First-principles data

the reaction Co(CO)2(NO)* → Co(CO)2* + NO* on Co(0001) / harmonic transition-state theory on r2SCAN+rVV10//rev-vdW-DF2 (remark: the same calculation in rev-vdW-DF2 missed its lab check on barriers) / log10(k_rev/s⁻¹) at 300 °C, per site at unit coverages: 13.1
indium gallium oxide (amorphous, 1 In per 5 Ga), O atom (neighbours Ga at 1.88 Å (which has 5 O), Ga at 1.89 Å (5 O), Ga at 1.98 Å (4 O); 2.93 Å from the defect) at an O vacancy (charge 0; the missing O was bonded to 3 Ga; nearest metals Ga at 1.4 Å, Ga at 1.7 Å, Ga at 2.8 Å, Ga at 3.1 Å and Ga at 3.3 Å) / HSE06 ΔSCF on r2SCAN geometries (remark: not checked against measurements; a learned potential made the glass; includes a lasting rearrangement of the glass) / O 1s chemical shift in binding energy, referenced to the average of all O sites in the defect-free film: -1.16 eV
pristine (100) face of TiN, ordered monolayer of the thiol C6H5F9S (R-SH → RS* + ½ H2, R = 1H,1H,2H,2H-perfluorohexyl), grafting density 2.8 molecules/nm², 1 per simulation cell / r2SCAN+rVV10 on rev-vdW-DF2 geometries (remark: not checked against measurements) / monolayer formation energy per molecule from the uncoated substrate and the vapor (negative values favorable): -1.84 eV / substrate work function before coating: 2.80 eV
silylated a-SiO2 (OSiMe3: 2.1 nm⁻², OH: 2.1 nm⁻²), etch step (*O)3Si(OSi(CH3)3) + HF(g) + NH3(g) → (*O)2SiF(OSi(CH3)3) + *OH + NH3(g) (HF breaking the Si-O back bond, with NH3 as the proton's relay), four-coordinate Si site, Si-O = 1.59/1.61/1.65/1.65 Å in the initial state, 1.61 Å bond dissociates, 1.45 nm² periodic cell / RPBE//r2SCAN+rVV10 (remark: r2SCAN+rVV10 missed its lab check on barriers; one patch of a glass that a learned potential made; one site of one small amorphous model) / energy barrier from the adsorbed reactants to the transition state: 1.02 eV / barrier height relative to the separated reactants: 0.59 eV / ΔE‡_rev (adsorbed products → TS): 0.49 eV